{"formula": "a free-standing (001) film of 6 cation layers cut from polar orthorhombic (Pca21) ZrO2", "case": "polar axis c, 1×2 cell, with 2 × (OH⁻ added on the positive face and H⁺ added on the negative face), doped with 2 Dy for Zr and 1 O vacancy per 53 Å² cell, dopants in the outermost cation layer at the polarization's negative face", "xc": "PBEsol on r2SCAN+rVV10 geometries", "remark": "not checked against measurements", "solution energy per dysprosium atom from bixbyite Dy₂O₃, releasing monoclinic ZrO₂ [eV per Dy]": -0.368}